Task: estimate the optB88-vdW result for the (111) face of L12 Rh<sub>3</sub>Ti (11.0 Å thick film).
Answer: E<sub>vac</sub> − E<sub>F</sub> 4.62 eV

Task: estimate the DFT (r2SCAN) result for a neutral interstitial hydrogen atom in trigonal Zn<sub>2</sub>PtY<sub>3</sub> (No. 164) (supercell size: 36 atoms, reference: pure elements).
Answer: E<sub>form</sub> -0.16 eV

Q: What does r²SCAN+SOC give for the (001) face of tetragonal PtRh<sub>2</sub> (No. 139) (11.5 Å thick film)?
A: The density of states within about 0.2 eV of the Fermi energy is 1.648 states/eV per atom.

Task: estimate the PET-OMat-S (machine-learned potential) result for a silver dopant on a platinum site in orthorhombic PtCoFe<sub>6</sub> (No. 47) (1 of 4 replaced).
Answer: substitutional energy 1.66 eV

Task: estimate the rVV10 result for the neutral tellurium vacancy (site 4 of 5) in triclinic VMo<sub>3</sub>S<sub>3</sub>Te<sub>5</sub> (No. 1) (24-atom supercell) (remark: doubtful: it relaxed to a cell whose proportions differ from the given one's by over 8%).
Answer: density of states within about 0.4 eV of the Fermi energy 0.330 states/eV per atom

Q: What does hybrid DFT (HSE06) give for monoclinic Ag<sub>2</sub>AsS<sub>3</sub> (No. 8)?
A: The density of states within about 0.4 eV of the Fermi energy is 0.089 states/eV per atom.

Q: What does rVV10 give for the (001) surface of PbPo (Fm-3m) (13.1 Å film)?
A: The EA is 3.88 eV.

Task: estimate the DFT (PBEsol) result for orthorhombic PdSrO<sub>3</sub> (No. 63).
Answer: Hill-averaged shear modulus G<sub>H</sub> 72.07 GPa, aggregate Young's modulus Y (VRH) 186.3 GPa, highest Γ-point phonon frequency of the simulation cell 580.8 cm⁻¹, polycrystalline Poisson's ratio ν (Hill average) 0.293, v<sub>L</sub> (polycrystal) 6.093 km/s and v<sub>t</sub> (polycrystal) 3.299 km/s

Q: What does HLE17 give for monoclinic Bi<sub>2</sub>In<sub>2</sub>Cu (No. 15)?
A: The density of states within about 0.4 eV of the Fermi energy is 0.417 states/eV per atom.

Q: What does hybrid DFT (HSE06) give for the (100) face of tetragonal SnPt<sub>2</sub>MgSr (No. 119) (6.5 Å thick film)?
A: The density of states within about 0.2 eV of the Fermi energy is 0.410 states/eV per atom.

Q: What does r²SCAN+SOC give for In6Al2N5P3 (Cm)?
A: The density of states within about 0.4 eV of the Fermi energy is 0.028 states/eV per atom.

Q: What does hybrid DFT (HSE06) give for Al substituting for Pt (4-fold site) in Ba2Pt3CuGe4 (C222) (1 in 9)?
A: The density of states within about 0.4 eV of the Fermi energy is 0.378 states/eV per atom.